We ran r²SCAN+rVV10 on monoclinic LiBaAuS2 (P2/c, No. 13) and found that its calculated least direct gap with spin-orbit coupling is 2.39 eV.

We ran r²SCAN on orthorhombic Cu8AuZn4 (Pmm2, No. 25) and found that its electrons per atom (filled shells, Cu 3d) is 9.8, its band centre from the Fermi level (filled shells, Cu 3d) is -3.10 eV, its electrons per atom (filled shells, Au 5d) is 9.7, its band centre from the Fermi level (filled shells, Au 5d) is -4.77 eV, its electrons per atom (filled shells, Zn 3d) is 10 and its band centre from the Fermi level (filled shells, Zn 3d) is -7.67 eV.